Simulation summary

SrPd3P (C2/m, no. 12), substitutional Au on the Pd site (12-fold site), site fraction 1/18 / r2SCAN-L (remark: doubtful: it includes the strain energy of another functional's geometry) / substitution energy 0.4 eV